Computed values

LiScC (F$\bar{4}$3m, no. 216) was studied in PET-OMAD-S+D3(BJ) (machine-learned potential), where its Hill shear modulus equals 52.95 GPa, its polycrystalline Young's modulus (Hill) equals 138.1 GPa, its elastic stiffness coefficient c$_{11}$ equals 243.2 GPa, its elastic stiffness coefficient c$_{12}$ equals 54.09 GPa, its elastic stiffness coefficient c$_{44}$ equals 35.18 GPa and its ν$_{VRH}$ equals 0.303.
NaOsO3 (R-3c) was studied in HSE06, where its net magnetization equals 0.00 μB/atom.